Calculated properties

rev-vdW-DF2 gives one Ta atom filling a monovacancy 2.3 Å beneath the Ru(101̄1) surface a height of Ta above the clean surface's top atoms of -2.23 Å, a displacement of Ta from the lattice site of 0.05 Å, a distance from Ta to the nearest Ru of 2.56 Å, a Bader charge of Ta of 1.28 e and a largest displacement of a host atom of 0.08 Å.
rev-vdW-DF2 gives the Ta_Al defect 2.1 Å beneath the Al/Ru-terminated (110) surface of RuAl a height of Ta above the clean surface's top atoms of -2.05 Å, a displacement of Ta from the lattice site of 0.07 Å, a distance from Ta to the nearest Ru of 2.61 Å, a distance from Ta to the nearest Al of 2.99 Å, a Bader charge of Ta of 1.25 e and a largest displacement of a host atom of 0.09 Å.